transition-state theory on optB88-vdW//r2SCAN+rVV10 run on amorphous MoO3 with 4.1 OH per nm² (a model of molybdenum's native oxide), reaction O-H* + MoO2Cl2 → O-MoO2Cl* + HCl at a full inhibitor layer of (dimethylamino)trimethylsilane (bound by SiMe3(NMe2) + H* → SiC3H9* + C2H7N; 2.7 per nm²), 1.46 nm² cell, gas at 10 Pa (remark: not checked against measurements; a surface atom is drawn up, over an unknown barrier; from a constrained structure, not a true saddle; one patch of a glass that a learned potential made; the products lie above the transition state; with estimated vibrations) finished: kB T² d ln k/dT for the reaction from the adsorbed state at 400 °C = 0.32 eV, log10 of the surface reaction rate constant relative to the adsorbed state, k in s⁻¹, T = 400 °C = 10.9, log10 of the reactive sticking probability at 400 °C = -3.8
transition-state theory on rev-vdW-DF2//r2SCAN+rVV10 run on clean Ru(0001), reaction [C4H10O3P]H* + Ru(EtCp)2 → [C4H10O3P]Ru(EtCp)* + EtCpH (Ru(EtCp)2 = bis(ethylcyclopentadienyl)ruthenium) at a full inhibitor layer of butylphosphonic acid (bound by BuPO3H2 → PC4H10O3* + ½ H2; 5.7 per nm²), 1.57 nm² supercell, gas pressure 10 Pa (remark: not checked against measurements; from a constrained structure, not a true saddle; the reference layer relaxed to a lower form; with estimated vibrations) finished: kB T² d ln k/dT for the reaction from the adsorbed state at 250 °C = 7.41 eV, log10 of the surface reaction rate constant relative to the adsorbed state, k in s⁻¹, T = 250 °C = -58.6, log10 of the reactive sticking probability at 250 °C = -71.1
transition-state theory on rev-vdW-DF2//r2SCAN+rVV10 run on methylated a-SiO₂ (SiOCH model) with 2.8 Si-CH₃ and 1.4 OH per nm², reaction O-H* + EtI → O-C2H5* + HI (EtI = iodoethane), 1.45 nm² supercell, gas pressure 10 Pa (remark: this method missed its lab check on sticking probabilities; one patch of a glass that a learned potential made; the slab may have a lower form) finished: kB T² d ln k/dT for the reaction from the adsorbed state at 250 °C = 1.93 eV, log10 of the surface reaction rate constant relative to the adsorbed state, k in s⁻¹, T = 250 °C = -5.6, log10 of the reverse rate constant in s⁻¹ at 250 °C = -1.5, log10 of the reactive sticking probability at 250 °C = -18.1
transition-state theory on r2SCAN+rVV10 run on a-Al₂O₃ (7.2 OH/nm²), reaction [C2H3O2]* + MoCp2H2 → H* + [C2H3O2]MoH(C5H5)2* (MoCp2H2 = bis(cyclopentadienyl)dihydridomolybdenum) at a full inhibitor layer of acetic acid (bound by AcOH + OH* → C2H3O2* + H2O; 5.4 per nm²), 1.11 nm² supercell, gas pressure 10 Pa (remark: not checked against measurements; a higher saddle may lie on the way; an unconfirmed saddle; one patch of a glass that a learned potential made; other bonds change too; the reference layer relaxed to a lower form; the slab has a lower form; with estimated vibrations) finished: kB T² d ln k/dT for the reaction from the adsorbed state at 250 °C = 3.39 eV, log10 of the prefactor of the reaction from the adsorbed state in s⁻¹ at 250 °C = 12.3, log10 of the surface reaction rate constant relative to the adsorbed state, k in s⁻¹, T = 250 °C = -20.3, log10 of the reverse rate constant in s⁻¹ at 250 °C = -1.7, log10(forward TOF / s⁻¹) at 250 °C, without the back reaction = -28.1
transition-state theory on rev-vdW-DF2//r2SCAN+rVV10 run on a-Si₃N₄ with 4.3 NH₂/nm² and 4.3 NH/nm², reaction N-H* + Ta(NtBu)(NMe2)3 → N-Ta(NtBu)(NMe2)2* + HNMe2 (Ta(NtBu)(NMe2)3 = (tert-butylimido)tris(dimethylamido)tantalum), 1.16 nm² supercell, gas pressure 10 Pa (remark: this method missed its lab check on sticking probabilities; crowded by its periodic images; its edge-sharing tetrahedra may be unusually reactive; one patch of a glass that a learned potential made; the slab has a lower form) finished: kB T² d ln k/dT for the reaction from the adsorbed state at 250 °C = 0.47 eV, log10 of the surface reaction rate constant relative to the adsorbed state, k in s⁻¹, T = 250 °C = 6.6, log10 of the reverse rate constant in s⁻¹ at 250 °C = 7.2, log10 of the reactive sticking probability at 250 °C = -4.3
transition-state theory on ωB97M-V//r2SCAN+rVV10 run on a-HfO₂ (6.7 OH/nm²), reaction O-H* + Hf(NEtMe)4 → O-Hf(NEtMe)3* + HNEtMe (Hf(NEtMe)4 = tetrakis(ethylmethylamido)hafnium) at a full inhibitor layer of (dimethylamino)trimethylsilane (bound by SiMe3(NMe2) + H* → SiC3H9* + C2H7N; 2.5 per nm²), 1.19 nm² supercell, gas pressure 10 Pa (remark: not checked against measurements; a surface atom is drawn up, over an unknown barrier; from a constrained structure, not a true saddle; one patch of a glass that a learned potential made; the top may be a constrained point on the way into the layer; with estimated vibrations) finished: kB T² d ln k/dT for the reaction from the adsorbed state at 250 °C = 1.63 eV, log10 of the surface reaction rate constant relative to the adsorbed state, k in s⁻¹, T = 250 °C = -6.4, log10 of the reverse rate constant in s⁻¹ at 250 °C = 2.5, log10 of the reactive sticking probability at 250 °C = -17.0
transition-state theory on r2SCAN+rVV10 run on clean TiN(100) surface, reaction C5H4N* + H2O → pyridine + OH* at a full inhibitor layer of pyridine (bound by pyridine → C5H4N* + ½ H2; 4.5 per nm²), 1.78 nm² supercell, gas pressure 10 Pa (remark: this method missed its lab check on layers' densities and losses) finished: kB T² d ln k/dT for the reaction from the adsorbed state at 250 °C = 0.18 eV, log10 of the prefactor of the reaction from the adsorbed state in s⁻¹ at 250 °C = 12.8, log10 of the surface reaction rate constant relative to the adsorbed state, k in s⁻¹, T = 250 °C = 11.0, log10 of the reverse rate constant in s⁻¹ at 250 °C = 3.2, Arrhenius desorption energy E_des of the gaseous product, T = 250 °C = 1.14 eV, log10(ν_des / s⁻¹) of the gaseous product at 250 °C = 17.7
transition-state theory on r2SCAN+rVV10 run on clean W(110), reaction HfCl4 → HfCl3* + Cl* at a full inhibitor layer of trimethoxy(phenyl)silane (bound by SiPh(OMe)3 → SiC9H13O3* + ½ H2; 1.3 per nm²), less one molecule per cell,, 1.48 nm² supercell, gas pressure 10 Pa (remark: not checked against measurements; with estimated vibrations) finished: kB T² d ln k/dT for the reaction from the adsorbed state at 250 °C = 0.12 eV, log10 of the prefactor of the reaction from the adsorbed state in s⁻¹ at 250 °C = 13.1, log10 of the surface reaction rate constant relative to the adsorbed state, k in s⁻¹, T = 250 °C = 12.0, log10 of the reverse rate constant in s⁻¹ at 250 °C = 11.3, log10(forward TOF / s⁻¹) at 250 °C, without the back reaction = 4.1